compound	system	method	remark	rigid dissociation energy for loss of neutral N (no atoms relaxed) [eV]
N-modified Cu(111) (9.1 N nm⁻² added to the bare surface)	recoil ejection of N from the surface, momentum imparted along the outward normal to the topmost atom, N, held to the surface by 3 N-Cu bonds, 0.66 nm² surface cell at 0 K	RPBE on r2SCAN geometries	the same calculation in r2SCAN missed its lab check on differences between elements' cohesive energies	5.08